Calculated properties

## triclinic iron aluminum silicide Fe<sub>3</sub>Al<sub>2</sub>Si<sub>3</sub> (P-1, triclinic)
LDA results
remark: doubtful: it includes the strain energy of another functional's geometry
ΔH<sub>f</sub>: -0.63 eV/atom

## trigonal CuAs<sub>2</sub>Se (P3m1, trigonal), 2D sheet, 1 layer
rVV10 results
ΔH<sub>f</sub>: 0.12 eV/atom